Simulation summary

* extra hydrogen atom in an interstitial position near the boundary between HfO2 (amorphous) and WSe2 (monolayer), within amorphous HfO2, 5.3 Å off interface 1, attached to 1 O in charge state q = +1, to 3 Hf in charge state q = -1: HSE06+D3(BJ) (remark: one site in one model; one charge is only metastable; this method missed its lab check; includes rebonding) vertical level for charge 0 → -1 above the VBM of monolayer WSe2 1.94 eV, reorganisation energy released in charge state -1 after vertical charge transition from 0 2.19 eV, total mass-weighted displacement, 0/-1 14.5 amu^½ Å